formula & symmetry & theory & remark & theoretical bandgap [eV] & measured \\
\hline
HgI₂ & #141 & r²SCAN+rVV10 & - & 1.6 & HgI2 (P42/nmc): band gap 2.13 eV (300 K) \\
F₉Na₂Nb₃ & #12 & HSE06 & - & 2.2 & - \\
ErKTe₄ & #125 & HSE06 & 4f levels left out & 0.6 & - \\
F₁₉Mg₆Sr₄ & #197 & r2SCAN & - & 0.0 & - \\
Ga₂SiSnSr₃ & #44 & HSE06 & - & 0.0 & - \\
Ca₂PPd₃ & #166 & r2SCAN & - & 0.0 & - \\
H₃O₆RbSe₂ & #19 & HSE06 & - & 5.6 & optical gap 4.84 eV (single crystal, 293 K, optical absorption edge) \\
H₈Li₂NiSr & #164 & HSE06 & - & 1.4 & - \\
F₄Ti & #14 & HSE06 & - & 6.8 & - \\
CaCdF₆Mg & #102 & HSE06 & - & 7.1 & - \\
CaSnTeO6 & P-31c & HSE06 & - & 4.6 & - \\
Pd14CuAu & Amm2 & r2SCAN & - & 0.0 & - \\